Within DFT (PBEsol), Cd4HgS5 (#119) is found to have a calculated minimum direct energy gap of 0.639 eV.

Within HSE06 hybrid DFT, TiW4 (#166) is found to have a mean density of states in a window of roughly ±0.2 eV centred on EF of 0.390 states/eV per atom, a Voigt–Reuss–Hill shear modulus of 109.6 GPa, a Young's modulus E in the Hill approximation of 290.7 GPa, an elastic stiffness constant C11 of 418.3 GPa, an elastic stiffness constant C12 of 217.8 GPa and an elastic stiffness constant C13 of 213.1 GPa.

Within WC, BaSrCuO2Se (#139) ((001) biaxial strain, ε = +0.5%) is found to have a calculated VBM–CBM gap of 0.00 eV.

BeMg3SeTeS2 (#8) (-0.8% uniaxial strain parallel to [010]) was studied in r2SCAN meta-GGA, where its V/N equals 23.6 Å³/atom.

full-Heusler MnRh2Ti was studied in DFT (PBEsol), where its net magnetization equals 1.20 Bohr magnetons per atom.

SrIn2P2 (#166) was studied in r2SCAN meta-GGA, where its compression modulus equals 57 GPa.

Within MN12-SX, Mn3Ru (#221) (remark: doubtful) is found to have a calculated VBM–CBM gap of 0.00 eV.

TiSn2Se6 (#12) was studied in optB88-vdW, where its mean density of states in a window of roughly ±0.2 eV centred on EF equals 0.344 states/eV per atom.

Within DFT (PBEsol), Sr2OIBr (#46) is found to have an average electron effective mass of 0.31 m_e.

ZrPt2S2Te4 (#156) ((0001) biaxial strain, ε = +0.75%) was studied in optB88-vdW, where its mean density of states in a window of roughly ±0.2 eV centred on EF equals 0.459 states/eV per atom, its E_strain equals 1.119 meV atom⁻¹ and its average in-plane stress (σxx + σyy)/2 (tensile > 0) equals 0.847 GPa.

Rb2TlNO4 (Imm2) was studied in r2SCAN meta-GGA, where its lowest ω_opt(Γ) (< 0 if imaginary) equals 24.40 cm-1, its mean electronic dielectric constant ε∞ equals 3.428 and its polarization-averaged long-wavelength refractive index equals 1.851.

Within PBE0+SOC, In2Ga3BAs6 (#25) is found to have a calculated minimum direct energy gap of 1.295 eV.